First-principles data

Q: What does SevenNet-l3i5+D3(BJ) (machine-learned potential) give for La3YO4I4 in I4mm?
A: The atomic volume is 25.6 Å³/atom.

Q: What does GGA-PBEsol give for the (100) Hf4AuZn surface in C2/m (5.7 Å film)?
A: The workfunction is 4.02 eV.

Q: What does GGA-PBE give for a neutral O vacancy (next to 1 Hf and 1 Zr) in HfZr3O8 in I-42m (24-atom cell)?
A: The maximum host-atom displacement is 0.219 angstrom.

Task: estimate the PET-OMat-S (machine-learned potential) result for the (110) fluorite-type LuH2 surface in Fm-3m (7.0 Å film).
Answer: surface energy 1.11 J/m^2

Task: estimate the HSE06 hybrid DFT result for a 2D form of HfS2 in P63mc (1 layer).
Answer: CBM depth below vacuum 4.90 eV

Q: What does DFT-LDA give for a 2D form of 3R-MoSe2 in R3m (5 layers)?
A: The cleaving energy is 0.21 J/m^2.

Q: What does LAK give for defect chalcopyrite ZnGa2S4?
A: The theoretical widest band gap in the vicinity of the Fermi level is 3.477 eV and the theoretical ε(lowest unoccupied) − ε(highest occupied) is 3.477 eV.

Task: estimate the PBE+D3 result for the (11-20) In2Ga2P3As surface in R3m (10.2 Å film).
Answer: theoretical band gap Eg 1.00 eV

Q: What does PBE+D3(BJ) give for a 2D form of NbWS4 in Cm (1 layer)?
A: The average nearest-neighbor distance is 2.423 angstrom, the thickness excluding van der Waals radii is 3.149 angstrom, the length of lattice vector a is 3.246 angstrom and the lattice parameter b is 5.636 angstrom.

Q: What does GGA-PBEsol give for CsRbH2 in P4/mmm?
A: The atomic volume is 28.7 Å³/atom.

Q: What does HSE06 hybrid DFT give for the (11-20) HgCdSTe surface in P3m1 (4.4 Å film)?
A: The theoretical band gap Eg is 2.66 eV.

Q: What does optB88-vdW give for the (110) TiPtSi surface in F-43m (6.3 Å film)?
A: The theoretical band gap Eg is 0.00 eV.

Q: What does PBE+D3(BJ) give for a 2D form of HfPt2S6 in C2/m (1 layer)?
A: The IP is 6.03 eV.

Q: What does revPBE give for the (001) AuIn2Sn2 surface in C2/m (6.4 Å film)?
A: The DOS within ~0.2 eV of EF is 0.442 states/eV per atom.

Task: estimate the GGA-PBEsol result for a Bi substitutional on Cd in CdZnTe2 in P3m1 (1 in 9) (remark: doubtful).
Answer: energy of substitution 1.93 eV

Q: What does DFT-LDA give for Ag2CuNiAu4Sn4 in C2/m?
A: The DOS within ~0.4 eV of EF is 0.415 states/eV per atom.

Task: estimate the GGA-PBE result for a vanadium substitutional on Mo in double perovskite Ba2FeMoO6 in Fm-3m (1 in 4).
Answer: DOS within ~0.4 eV of EF 0.185 states/eV per atom, spin polarization around the Fermi energy -96.59 %, total magnetic moment per cell 17 μB and largest local magnetic moment (spin contribution) 3.629 μB

Q: What does DFT-LDA give for the (11-20) GaAlN2 surface in P3m1 (6.3 Å film)?
A: The CBM depth below vacuum is 3.88 eV.

Q: What does HSE03 give for cubic SnTe?
A: The theoretical band gap Eg is 0.25 eV.
Experiment gives it a band gap of 0.18 eV (NaCl type, 300 K).

Task: estimate the DFT-LDA result for a 2D form of B4N3P in R-3m (5 layers) (remark: doubtful).
Answer: IP 6.05 eV

Task: estimate the DFT-LDA result for the (11-20) LiMoC2 surface in R-3m (9.2 Å film) (remark: doubtful: it includes the strain energy of another functional's geometry).
Answer: surface energy 1.33 J/m^2

Q: What does HSE06 hybrid DFT give for the (010) In4AlP3Sb2 surface in Cm (8.5 Å film)?
A: The IP is 5.41 eV.

Q: What does GGA-PBEsol give for Ti4Co4Sb3As in P-43m?
A: The Hill shear modulus is 85.12 GPa, the isotropic Young's modulus in the Voigt–Reuss–Hill (VRH) scheme is 217.2 GPa, the maximum phonon frequency at Γ (simulation cell) is 300.4 cm-1, the mixing enthalpy with respect to F-43m TiCoSb and F-43m TiCoAs is 23.06 meV atom⁻¹, the polycrystalline Poisson's ratio ν (Hill average) is 0.276 and the polycrystalline longitudinal sound velocity is 6.027 km s⁻¹.

Task: estimate the GGA-PBE result for neutral interstitial H in Cr3Si-type Mo3Si (32-atom cell).
Answer: DOS within ~0.4 eV of EF 0.489 states/eV per atom